Calculated properties

According to r2SCAN fit to orders, tetragonal CoGeS3 (space group P4_2/mcm, tetragonal) (transition: Néel) has a Curie-Weiss temperature by the fit to orders of -703 K, a magnon bandwidth by the fit to orders of 86 meV and a magnon speed by the fit to orders of 28.6 km/s.